Simulation summary

[MACE-MPA-0+D3(BJ) (machine-learned potential)] orthorhombic SrO2 [Cmcm], on the lattice of CaO2: lowest optical phonon at the zone centre (negative if imaginary) = 105.3 cm⁻¹
[AM05] tetragonal Mn3NiN [P-4m2]: density of states within about 0.4 eV of the Fermi level = 0.959 states/eV per atom, largest spin moment on one atom = 2.419 μB
[rSCAN] orthorhombic HfNiGe [Pnma], on the lattice of TiNiGe: density of states within about 0.4 eV of the Fermi level = 0.316 states/eV per atom
[DFT (PBEsol)] Al4NP3 [Amm2], at 8 GPa: lowest optical phonon at the zone centre (negative if imaginary) = 65.62 cm⁻¹